| formula | space group | system | experimental value | theory | remark | result |
|---|---|---|---|---|---|---|
| Ag2ZnSiS4 | I-4 | - | - | r2SCAN+D3(BJ)-ATM | without LO-TO splitting | ω_max(Γ) 503 cm⁻¹ |
| CaWO4 | I41/a | +2% uniaxial strain along [001] | - | RS-DDH | - | computed VBM–CBM gap 6.75 eV |
| AuSbO₄ | I4̄ | - | - | r2SCAN meta-GGA | - | volume per atom 15.2 A^3/atom |
| CsRb₂NbSe₃Te | Cm | +1% uniaxial strain parallel to [010] | - | HSE06 hybrid DFT | - | maximum first-shell Rb–neighbour separation r_max 3.784 Å |
| TaWTi₂C₄ | P3m1 | - | - | r2SCAN+SOC | - | volume per atom 10.8 A^3/atom |
| ordered HgS₀.₂₅Se₀.₇₅ | P4̄m2 | - | - | PET-OMAD-S (machine-learned potential) | - | VRH shear modulus G 13.63 GPa; Hill-averaged Young's modulus 37.59 GPa; stiffness matrix element C11 76.96 GPa; stiffness matrix element C12 31.85 GPa; stiffness matrix element C13 46.99 GPa; stiffness matrix element C33 60.45 GPa |
| ZnSiP2 | Pna21 | - | ZnSiP2 (I-42d): density = 3.39 g/cm³ (X-ray) | HSE06 hybrid DFT | - | lattice parameter along the a axis 6.474 Å; unit-cell parameter b 7.606 Å; cell length c 6.215 Å; mass per unit volume 3.373 g cm⁻³; average nearest-neighbour interatomic distance 2.275 Å |
| Sc₃CoPt₂ | P4/mmm | - | - | BEEF-vdW | - | net spin moment 0.12 μB/atom |